First-principles data

With r2SCAN molecular dynamics, we obtain for one impact of a neutral 15 eV Ar atom on initially bare Cu(111), after adding 9.1 Cl per nm² (incident along the normal, aimed at a point 0.1 Å from the middle of the widest gap between the top atoms, on a line that passes 0.09 Å from Cu 0.5 Å below the top and 1.39 Å from Cu 2.5 Å below the top, slab at 0 K, depths below the host's highest atom, negative above it) (remark: one trajectory, not a mean) a nearest-neighbor distance of the projectile at t = 79.6 fs of 3.22 Å, a nearest-neighbor distance of the projectile at t = 98.3 fs of 3.41 Å, a nearest-neighbor distance of the projectile at t = 116.6 fs of 3.71 Å and a nearest-neighbor distance of the projectile at t = 134.8 fs of 4.09 Å.
Calculations on the reaction Ir(MeCp)* + O* → Ir(cyclo[C(CH2)CHCHCHCH])* + OH* on Ir(100) with RPBE//rev-vdW-DF2 yield an energy barrier measured from the isolated adsorbed reactants of 1.14 eV.
Calculations on an O vacancy with 2 La occupying the place of 2 neighboring Hf in the interfacial region of amorphous HfO2 on amorphous SiO2 (2.7 angstroms inside the HfO2 (amorphous) from interface 1) with HSE (remark: one site in one model) yield a total spin magnetisation in charge state -2 of 0.00 μ_B.
Calculations on the B–Ge complex (B_C–Ge_C) in C (carbon) [Fd-3m] (charge 0, spin 1/2, about C3v symmetry, nucleus: B with 3 C at 1.54 Å and 1 Ge at 1.86 Å, part of the defect and with the most spin) with HSE (remark: in a test radical the isotropic part was over 25% off the all-electron value) yield a smallest-magnitude principal value of the ¹¹B hyperfine tensor of 5.55 MHz, an intermediate-magnitude principal value of the ¹¹B hyperfine tensor of 5.55 MHz, a ¹¹B principal hyperfine component Azz (largest in magnitude) of 83.9 MHz and a core-polarization contribution to the ¹¹B isotropic hyperfine coupling constant of -35.1 MHz.
Calculations on the reaction Zn-O + H2O → Zn-OH + H-O of one molecule with one Zn-O bond in vitreous ZnSnO3 (lowest among the bonds of this kind examined) with PBE0-D3(BJ) on r2SCAN+rVV10 geometries (remark: the same calculation in r2SCAN+rVV10 missed its lab check on reaction energies; a learned potential made the glass; the search is unsure in glasses with a metal; the attacked bond doesn't fully break) yield a reaction energy ΔE referenced to the isolated molecule and the bare glass, negative if favorable of -0.15 eV.
Calculations on an In atom (bonded to 5 O at 2.06 to 2.31 Å) (the lower in coupling of 2 such) in amorphous 4:1:1 indium-gallium-zinc oxide (quenched, defect-free, sample ID 5) with r2SCAN with semicore states (remark: such values missed their lab check, which had only other elements; a learned potential made the glass) yield a quadrupole coupling constant C_Q of ¹¹⁵In of -240 MHz.
Calculations on gas-phase DEA of Sc(tBu)Cl2 yielding ScCl2⁻ and a neutral tBu radical with CCSD(T)//ωB97X-D3(BJ) (remark: not checked against measurements; spin-contaminated) yield a 0 K thermochemical threshold energy of 1.29 eV.
Calculations on La on Hf's site next to a vacancy of O in HfZrO4 [Pc] (an ordered alloy, in its lowest form at each charge) with HSE (remark: the supercell may bias an open shell's anisotropy; not checked against measurements) yield a thermodynamic transition level ε(+1/0) relative to the valence band maximum at a hydrostatic volumetric strain of -1.5% of 3.928 eV, a thermodynamic transition level ε(+1/0) relative to the valence band maximum at a hydrostatic volumetric strain of +1.5% of 3.924 eV, a (+1/0) charge transition level above the VBM at -2% biaxial strain in the (001) plane of 3.979 eV, a (+1/0) charge transition level above the VBM at +2% biaxial strain in the (001) plane of 3.896 eV, a Fermi level above EV at which the stable charge state changes between +1 and 0, at -1% strain under uniaxial stress along [100] of 3.895 eV and a Fermi level above EV at which the stable charge state changes between +1 and 0, at +1% strain under uniaxial stress along [100] of 3.950 eV.